Computed values

[transition-state theory on HSE06-D3(BJ)//r2SCAN+rVV10 with a ωB97M-V cluster correction] α-quartz SiO2(0001) surface with 9.7 F atoms/nm², etch step (*O)2SiF2 + HF(g) + HF(g) → (*O)SiF3 + *OH + HF(g) (HF breaking the Si-O back bond, with a second HF as the proton's relay), simulation cell of 1.44 nm² (remark: r2SCAN+rVV10 missed its lab check on barriers): log10 of the rate constant in s⁻¹ for reaction from the adsorbed state at 25 °C = -7.3, log10 of the rate constant in s⁻¹ for reaction from the adsorbed state at 250 °C = 0.1, log10 of the rate constant in s⁻¹ for reaction from the adsorbed state at 600 °C = 3.9
[PBE0-D3(BJ)/SMD//B3LYP-D4 with no outer waters] reaction [Bi(H2O)8]³⁺ + C3H4N2 ⇌ [Bi(C3H4N2)(H2O)7]³⁺ + H2O in aqueous solution, ligand, in any protonation state: pyrazole (remark: the same calculation in ωB97M-V/SMD missed its lab check; the method's mean absolute error on like measurements is 8.8 log units): common logarithm of the equilibrium binding constant at 25 °C = 1.6
[RPBE//rev-vdW-DF2] H2 adsorbed on Ru(0001) precovered with 2.5 chd per nm², 1.59 nm² cell, chd: 1,3-cyclohexadiene (remark: the same calculation in rev-vdW-DF2 missed its lab check on clean surfaces; an adsorbed state may be short-lived; it may split as it lands; the clean surface's cell may differ in width): change in adsorbate binding energy from the clean surface (positive = weakened, negative = strengthened) = 0.29 eV
[RPBE] asymmetric (1 0 1)/(-5 -3 1) GB with 111° misorientation in MnP-type NiSi (remark: not checked against measurements): grain boundary energy = 0.98 J/m²